## hexagonal Ba₃CrN₃ (#176), (0001) surface, 5.4 Å film
WC results
EA: 0.35 eV